First-principles data

ScMgRu4Ga2 [P4/mmm] by DFT (r2SCAN) => ε2^inter(0.5 eV) 112, ε2^inter(0.75 eV) 49, ε2^inter(1 eV) 25, ε2^inter(1.25 eV) 16, ε2^inter(1.5 eV) 10, ε2^inter(2 eV) 7.0
YMg7 [P-6m2] by DFT (r2SCAN) => Drude plasma frequency 4.51 eV, root-mean-square Fermi velocity 5.94 ×10⁵ m/s, ρ0λ product 15.0 ×10⁻¹⁶ Ω m², minimum plasma energy ħω_p 4.26 eV, maximum plasma energy ħω_p 4.63 eV, ρλ product along the best axis 14.4 ×10⁻¹⁶ Ω m²
CsLiThS3 [Cmcm] by r2SCAN+rVV10 => energy above the convex hull 0.0 meV/atom, cohesive energy 4.97 eV/atom, calculated density 4.60 g/cm^3, formation enthalpy with spin-orbit coupling -1.975 eV/atom
Y6InGe2Se3 [C2/m] by r2SCAN+rVV10 => mean atomic volume 25.3 Å³ per atom
ZrTi2SnC [P4/mmm] by DFT (r2SCAN) => colour parameter L* 75, CIELAB red-green coordinate a* -3, CIELAB yellow-blue coordinate b* 3, chroma in the CIE L*a*b* colour space 4
barićite (Mg3(PO4)2·8H2O) by r2SCAN+rVV10 => electron effective mass parallel to the layers 0.50 mₑ, electron effective mass mn* (density of states) 0.48 mₑ, CB effective density of states at room temperature 8.3e+18 per cm³, gap to the next-higher conduction band 2.44 eV, hole mass 14 mₑ, hole eff. mass (in-plane) 11 mₑ
RbInGa2I8 [P-3] by r2SCAN+rVV10 => VBM-referenced center of mass of the occupied Ga 4s partial DOS -7.50 eV, n(Ga 4p) per atom summed over filled states 1.8, n(I 5p) per atom summed over filled states 5.2, VBM-referenced center of mass of the occupied I 5p partial DOS -2.06 eV
Mg14GaBi [P-6m2] by DFT (r2SCAN) => ΔEf -0.03 eV/atom